First-principles data

formula, space group, system, functional, remark, result, lab value
CoCu3Al8, No. 5, -, SevenNet-0 (machine-learned potential), -, energy of formation -0.27 eV/atom, -
OsAgS3, No. 161, +2% biaxial strain in the (0001) plane, r²SCAN, -, density of states within about 0.2 eV of the Fermi level 0.656 states/eV per atom, -
CdZnSSe, No. 25, +0.75% biaxial strain in the (100) plane, GGA-PBEsol, without LO-TO splitting, top optical phonon 268 cm-1, -
MnFeCo6, No. 123, on the lattice of MnFePt6, GGA-PBEsol, -, net moment 2.21 μB/atom, -
Ga2PAs, P3m1, on the lattice of In2PAs, GGA-PBE, -, mean distance to the nearest neighbour 2.603 Å; mean distance from the Ga site to its 4 nearest neighbours 2.631 Å, -
HgZn3S4, No. 6, -, GGA-PBEsol, without LO-TO splitting, top optical phonon 340 cm-1, -
TiS, R-3m, -, PET-OMat-S (machine-learned potential), -, energy of formation -1.34 eV/atom, TiS (P63/mmc): formation enthalpy = -65 kcal/mol (298 K)
BaNi2GeSi, I4mm, -, PET-OMat-S (machine-learned potential), -, lowest optical phonon at the zone centre (negative if imaginary) 19.69 cm⁻¹, -
TaReTe4, P-6m2, -, LDA+SOC, -, computed band gap 0.00 eV, -
WS2, -, "free-standing 2D crystal, +1% biaxial strain in its plane", HSE, -, computed smallest direct gap 2.263 eV, -
TiLi2Al, No. 225, -, GGA-PBE, -, energy of formation 0.07 eV/atom, -
MgAl2SnO6, R32, at 12 GPa, r²SCAN, -, volume 9.0 Å³/atom, -
VReIrPt, No. 25, -, LAK, -, density of states within about 0.2 eV of the Fermi level 0.518 states/eV per atom; mean Fermi velocity 4.696 10⁵ m/s, -
Mg3Hg2ZnS6, No. 156, -, PBE+D4, -, volume 23.5 Å³/atom, -
SnSi7, No. 25, -, GGA-PBE, -, volume 22.1 Å³/atom, -
InTe, P63/mmc, on the lattice of InSe, PBE+D3(BJ), doubtful, shear modulus (Hill average) 16.78 GPa; Young's modulus (Hill average) 45.91 GPa; elastic constant C11 74.99 GPa; elastic constant C12 48.48 GPa; elastic constant C13 40.35 GPa; elastic constant C33 119.9 GPa, -